Within DFT (r2SCAN), In<sub>3</sub>Al<sub>2</sub>P<sub>3</sub>Sb<sub>2</sub> (space group Imm2) is found to have a heat of formation of -0.34 eV atom⁻¹.
TiWO<sub>5</sub> (space group C2/c) was studied in DFT (r2SCAN) (remark: doubtful: it includes the strain energy of another functional's geometry), where its heat of formation equals -2.66 eV atom⁻¹.